Calculated properties

Calculations on a pair made of Nb in an interstitial position and a vacancy on the Co sublattice in CoSi2 (Fm-3m) (in a hole beside the vacant site) with RPBE (remark: not checked against measurements) yield a formation energy relative to that of off-center Nb on Co's site of -0.28 eV, a relative formation energy of Nb (most stable site = 0) under extreme Co-rich conditions, at which a native defect forms at no energy cost of 1.45 eV, a relative formation energy of Nb (most stable site = 0) under extreme Si-rich conditions, at which a native defect forms at no energy cost of 0.55 eV and a relative formation energy of Nb (most stable site = 0) at chemical potentials midway between the two limits of 1.00 eV.